Simulation summary

HfCoGe (space group Pnma), (0 0 1) face, t_film = 7.1 Å by HSE → DOS near EF (about ±0.2 eV) 0.396 states/eV per atom
Y2MnIr4Si3 (space group P-4m2), Sc substituting for Y, 1 in 8 by r²SCAN (remark: not the ground state) → energy of substitution 0.57 eV
BiF₃ (bismuth fluoride) (space group Cmcm), (1 1 0) face, t_film = 13.7 Å by optPBE-vdW → theoretical direct band gap 4.845 eV
Hf₃Zr₃IrSb₂ (space group P31m) by HSE → DOS near EF (about ±0.4 eV) 0.505 states/eV per atom
Hf₂S (dihafnium sulfide) (space group P3̄m1) by N12 → mean atomic volume 18.5 Å3/atom
Ru2RhAl3 (space group P-3m1), (10-10) surface, 14.6 Å film by r²SCAN → E_vac − EF 4.46 eV
ScCoH₃ (space group Cmcm), (1 0 0) face, t_film = 6.9 Å by DFT-LDA (remark: doubtful: it includes the strain energy of another functional's geometry) → γ_surf 1.93 J/m^2
MgNiIn (space group Pnma), (010) surface, 10.7 Å film by rev-vdW-DF2 → E_vac − EF 4.12 eV
Zr₂TiS₄Se₂ (space group Cm), nanosheet, 2-layer slab by HSE06+D3(BJ) (remark: doubtful) → IP 6.35 eV
La4N2Se3 (space group C2/c), Ge substituting for N, 12.5% Ge by r²SCAN → cell parameter a 13.41 Å, b 10.40 Å, cell parameter along the c axis 6.850 Å, doped-site bond distance d_avg, averaged over the 4 nearest neighbours 2.830 Å, volume change per atom 3.689 %
CdCo₂F₆ (space group P3̄1m), (101̄1) face, t_film = 13.2 Å by MACE-MPA-0 (machine-learned potential) → γ_surf 0.38 J/m^2
Ti₃MoIr (space group Cmcm), (0 0 1) face, t_film = 6.6 Å by r²SCAN → theoretical bandgap 0.00 eV